* Cd3Zn3S4Se2 [P3m1], neutral Zn vacancy (site 3 of 3), 36-atom cell: PBEsol (remark: doubtful: the moment doesn't fit the electron count, so bands are partly filled on this k-mesh) net spin moment of the cell 1.111 μB, largest spin moment on one atom 0.189 μB
* HfZrTiN3 [Imm2]: PBE density of states within about 0.2 eV of the Fermi level 0.396 states/eV per atom